Calculated properties

We ran r2SCAN+rVV10 on HF/β-Si<sub>3</sub>N<sub>4</sub>(10-10) (3.0 molecules nm⁻² adsorbed on the clean surface) (in-plane supercell area: 1.32 nm2) (remark: a rebuilt layer, which a real surface needn't reach; from a provisional projection) and found that its mean ICOHP per F-Si bond, added F with 1 Si neighbors is -8.81 eV and its ICOBI bond index of the F–Si bonds, averaged over added F with Si coordination number 1 is 0.66. When α-quartz SiO<sub>2</sub>(0001) terminated by 9.7 geminal silanols per nm², after OH → F exchange of 6.3 per nm² (in-plane supercell area: 1.44 nm2) is calculated with r2SCAN+rVV10 (remark: from a provisional projection), the mean ICOHP per F-Si bond, added F with 1 Si neighbors is -9.09 eV and the ICOBI bond index of the F–Si bonds, averaged over added F with Si coordination number 1 is 0.68. When Si(111):H (one H per top Si atom) after 0.9 nm⁻² of the H is displaced by F (in-plane supercell area: 1.15 nm2) is calculated with r2SCAN+rVV10 (remark: from a provisional projection), the mean ICOHP per F-Si bond, added F with 1 Si neighbors is -7.89 eV and the ICOBI bond index of the F–Si bonds, averaged over added F with Si coordination number 1 is 0.64.